First-principles data

We ran RPBE//rev-vdW-DF2 on adsorbed SiH2I on the Si-terminated (111) surface of C54-phase TiSi2 at a N(CH3)2 precoverage of 3.7 nm⁻² (surface cell area 1.36 nm²) (remark: the same calculation in rev-vdW-DF2 missed its lab check on clean surfaces) and found that its formation energy taking SiH4(g), HI(g) and H2(g) as reference states is 0.07 eV and its ΔΔE_ads vs. clean surface (positive = weaker binding) is 0.86 eV.
We ran r²SCAN on a Zn atom (bonded to 4 O at 1.93 to 2.02 Å) in indium zinc oxide (amorphous, 2 In per 1 Zn) (quenched structure 8, no defects) (remark: such values missed their lab check; a learned potential made the glass) and found that its C_Q(⁶⁷Zn) is 15.2 MHz and its quadrupolar asymmetry is 0.35.
We ran r2SCAN+rVV10//rev-vdW-DF2 on adsorbed CH3OH splitting into adsorbed CH3 and OH on Rh(211) predosed with 1.7 (EtCp) per nm² (surface cell area 1.78 nm²) (remark: the same calculation in rev-vdW-DF2 missed its lab check on clean surfaces' barriers; a lower path, on which other bonds change too, may exist; the slab's lower magnetic state isn't used; the clean surface's cell may differ in width) and found that its transition-state energy relative to that on the clean surface, both referenced to the gas phase is 0.26 eV.
When Cl trapped at a vacancy of Ta in TaB2 [P6/mmm] (Cl next to 10 B and 2 Ta, including the vacancy's formation, Cl taken from Cl2 gas, removed Ta referred to the pure element) is calculated with PBEsol on rescaled r2SCAN geometries (remark: not checked against measurements; the real crystal is probably full of vacancies, unlike this ideal one), the heat of solution without zero-point correction is 6.71 eV and the impurity solution energy after r2SCAN zero-point correction is 6.75 eV.